Simulation summary

Formula; Case; Functional; Remark; Result
dissociation of adsorbed SiClI2 into SiClI* and I* on Si-terminated t-MoSi2(112) (tetragonal); -; RPBE//rev-vdW-DF2; not checked against measurements; surface reaction energy ΔE, each adsorbate in its own cell -0.59 eV
amorphous InGaZnO4 of low density (4.75 g/cm³); "Ga atom (bonded to 4 O; 3.53 Å from the defect) at an O vacancy holding one H (charge +1; as H on metal; the missing O was bonded to 2 In and 1 Ga; nearest metals Ga at 1.8 Å, In at 2.3 Å, In at 2.7 Å, Zn at 3.2 Å and In at 3.5 Å)"; r²SCAN; "such values missed their lab check; a learned potential made the glass"; "⁷¹Ga QCC (C_Q) 21.3 MHz; quadrupolar asymmetry parameter η_Q 0.70"
the reaction Al(acac)* → Al* + acac* on Cu(111); acac: acetylacetonate; harmonic transition-state theory on rev-vdW-DF2; this method missed its lab check on barriers; "log10(k_1/s⁻¹), forward step, T = 200 °C -11.5; log10(k_1/s⁻¹), forward step, T = 300 °C -7.3; log10(k_1/s⁻¹), forward step, T = 400 °C -4.2; base-10 logarithm of the per-site reverse rate constant in s⁻¹ at 300 °C and unit coverages 12.1"
Se–W pair (neutral atoms, isolated); zero of energy at infinitely separated atoms, lowest electronic state obtained; scalar-relativistic LDA; not checked against measurements; "interaction potential at an internuclear distance of 0.8 Å 501.3 eV; interaction potential at an internuclear distance of 0.9 Å 306.2 eV"